Calculated properties

## Na2CdUBr8 (space group P2/m)
r2SCAN+U shifted to the HSE06 gap results
RI at 589 nm (vibration direction 34° from a): 1.82
index of refraction along b at a wavelength of 589 nm: 1.87
refractive index at 38° from [001] at a wavelength of 589 nm: 1.90

## Cr<sub>2</sub>TiTe<sub>4</sub> (space group Cm, #8)
r2SCAN meta-GGA results
mean atomic volume: 25.3 Å³ per atom